Computed values

* monoclinic Y4NiPd3Si2 in Cm: LDA (remark: doubtful: it includes the strain energy of another functional's geometry) mixing energy relative to Y2Ni2Si and Y2Pd2Si in the Immm structure 3.552 meV per atom